{"formula": "palladium silicide", "sg": "P31m", "case": "Ga_Si (site 2 of 2), substitution level 1/9", "xc": "rMS-RPBEl", "remark": "doubtful: it includes the strain energy of another functional's geometry", "ΔE_sub [eV]": 0.08}
{"formula": "Sc6PTe3Se2", "sg": "C2/m", "case": "Mo_Sc (site 2 of 2), substitution level 1/18", "xc": "r²SCAN+SOC", "remark": "doubtful: it includes the strain energy of another functional's geometry", "ΔE_sub [eV]": 3.67}
{"formula": "tin zinc oxide (Sn3ZnO4)", "sg": "Amm2", "case": "Ga_Zn (site 1 of 2), substitution level 1/4", "xc": "HSE06+D3(BJ)", "remark": "doubtful: it includes the strain energy of another functional's geometry", "ΔE_sub [eV]": -0.01}
{"formula": "Pb7SSe2Te4", "sg": "P1", "case": "As_Te (site 4 of 4), substitution level 1/8", "xc": "PBEsol", "ΔE_sub [eV]": 1.14}